First-principles data

## atomic hydrogen adsorbed on molybdenum (110) with bromine preadsorbed at 6.2 atoms/nm², 1.12 nm² surface supercell
RPBE//rev-vdW-DF2 results
remark: the same calculation in rev-vdW-DF2 missed its lab check on clean surfaces
formation energy with H$_{2}$(g) as the reference state: -0.48 eV
adsorption energy difference from the bare surface (positive if weaker): 0.10 eV

## LuNi$_{4}$P$_{2}$ (P4$_{2}$/mnm, #136), DFT-r2SCAN optimised crystal structure
r2SCAN + Boltzmann transport with a constant mean free path results
remark: this method missed its lab check; the bands' parts of the mean Hall coefficient nearly cancel, so unequal scattering could change even its sign
ordinary Hall coefficient for B ∥ a and ω$_{cτ}$ ≪ 1 at 295 K (R$_{H}$ < 0 for electrons): 0.591 ×10⁻¹⁰ m³/C
low-field ordinary Hall coefficient R$_{H}$ at 295 K for B ∥ c: 4.97 ×10⁻¹⁰ m³/C
ordinary Hall effect (OHE) coefficient averaged over orientations at 295 K (weak field, negative for electrons): 2.05 ×10⁻¹⁰ m³/C